Simulation summary

| Crystal | Method | Density of states within about 0.4 eV of the Fermi level [states/eV per atom] |
|---|---|---|
| tetragonal germanium phosphide | r2SCAN | 0.196 |